First-principles data

Q: What does GGA-PBEsol give for NiAg in R$\bar{3}$m (cell parameters taken from NiCu) (remark: doubtful)?
A: The density of states within about 0.2 eV of the Fermi level is 0.786 states/eV per atom.

Q: What does GGA-PBEsol give for Li$_2$Ag$_3$ in I4/mmm (under biaxial strain of +1.6% in the (001) plane)?
A: The strain normal to the (001) plane is -1.634 %.

Task: estimate the rigid-ion Morse (force field) result for Mg$_2$TiGeO$_6$ in R3 (uniaxially strained by -1.6% along [0001]).
Answer: energy relative to the unstrained cell 2.122 meV/atom and uniaxial stress, positive in tension -4.138 GPa

Q: What does PET-OMat-S (machine-learned potential) give for Sc$_5$TiN$_6$ in P$\bar{3}$m1?
A: The elastic constant C44 is 152.3 GPa, the Poisson's ratio (Hill average) is 0.191, the longitudinal speed of sound in a polycrystal is 9.656 km/s, the transverse speed of sound in a polycrystal is 5.970 km/s and the elastic Debye temperature is 877.4 K.

Task: estimate the rVV10 result for Ge$_2$VSbS$_5$ in P3m1.
Answer: largest spin moment on one atom 1.801 μB

Q: What does r2SCAN+SOC give for BiSbO4 in Cmmm (+0.8% biaxial strain in the (001) plane) (remark: doubtful)?
A: The electron effective mass is 0.70 m_e.

Q: What does LDA give for Cu3Se2 in P-421m (+2.25% shear strain between [001] and [110])?
A: The density of states within about 0.2 eV of the Fermi level is 0.795 states/eV per atom.

Q: What does r²SCAN give for HgZn in P4/mmm (remark: doubtful)?
A: The mean Fermi velocity is 14.37 10⁵ m/s.

Task: estimate the r²SCAN result for W3GeSi5 in Fmm2 (at 4 GPa) (remark: doubtful: the average over energy may be far from the value at the Fermi level itself, and can even change the other way).
Answer: density of states within about 0.2 eV of the Fermi level 0.071 states/eV per atom

Q: What does GGA-PBEsol give for TaN in P-62m?
A: The formation energy is -1.4 eV/atom.
Experimentally, TaN (hexagonal) has a formation enthalpy of -1.3 eV/atom (298 K).

Q: What does r²SCAN give for ReMoO$_6$ in Cmmm (cell parameters taken from WMoO$_6$) (remark: doubtful)?
A: The density of states within about 0.4 eV of the Fermi level is 0.212 states/eV per atom.

Q: What does r²SCAN give for a sheet of NbWS4 (+0.8% biaxial strain in its plane)?
A: The density of states within about 0.2 eV of the Fermi level is 0.380 states/eV per atom, the energy relative to the unstrained cell is 2.159 meV/atom and the mean in-plane stress, positive in tension is 1.318 N/m.